Calculated properties

- non-crystalline SiO2 with 4.1 surface OH groups per square nanometer, reaction O-H* + CCTBA → O-Co2(CO)6(C6H10·H)* (CCTBA = dicobalt hexacarbonyl tert-butylacetylene), 1.45 nm² supercell: r2SCAN+rVV10 (remark: one patch of a glass that a learned potential made; the reference surface relaxed to a lower form; the slab has a lower form) interatomic distance across the newly formed H–C bond in the relaxed product 1.08 Å, interatomic distance across the newly formed Co–O bond in the relaxed product 2.03 Å